HSE06 ΔSCF on r2SCAN geometries run on β-Ga2O3 in C2/m, Ge on Ga's site next to interstitial O, charge +1, on the Ga site with 6 O at 1.94 to 2.08 Å and the O site with 3 Ga at 1.84 to 1.94 Å, atom: O with 1 O at 1.43 Å and 2 Ga at 1.87 to 1.93 Å, bonded to the defect's own O (remark: such values missed their lab check) finished: core-level O 1s binding-energy shift (relative to the same site in the perfect crystal) = 2.63 eV, core-level O 1s binding-energy shift (relative to the mean over O's sites in the perfect crystal) = 2.40 eV